Calculated properties

crystal	space group	theory	result	measured
Lu3Ir7B2	R-3m	DFT (r2SCAN)	density 17.10 g/cm³; energy above competing phases 42 meV/atom; cohesive energy 7.06 eV/atom; states at Fermi level 0.81 per eV per atom	-
rhombohedral Sc₂ZrCo₉	R3̄m	DFT (r2SCAN)	density 7.44 g/cm³; energy above competing phases 29 meV/atom; cohesive energy 4.88 eV/atom; states at Fermi level 1.09 per eV per atom	-
tetragonal KAuSe₂	P4/mbm	r2SCAN+rVV10	density 6.09 g/cm³; energy above competing phases -54 meV/atom; cohesive energy 3.22 eV/atom	-
SrRuO4	I41/a	r2SCAN+U	density 4.80 g/cm³; energy above competing phases 39 meV/atom	-
orthorhombic Y₂PdGe	Amm2	DFT (r2SCAN)	density 6.48 g/cm³; energy above competing phases 17 meV/atom; cohesive energy 5.02 eV/atom; states at Fermi level 0.40 per eV per atom	-
orthorhombic Sc₃As₂S	Immm	DFT (r2SCAN)	density 4.47 g/cm³; energy above competing phases -6 meV/atom; states at Fermi level 0.28 per eV per atom	-
β-RhBi₂	-	r2SCAN+D4	density 11.28 g/cm³; energy above competing phases 21 meV/atom; states at Fermi level 0.17 per eV per atom	RhBi2 (arsenopyrite, P21/c): density 11.79 g/cm³ (298 K)
Ru2Al3	P-3m1	DFT (r2SCAN)	density 6.12 g/cm³; energy above competing phases 271 meV/atom; states at Fermi level 0.27 per eV per atom	-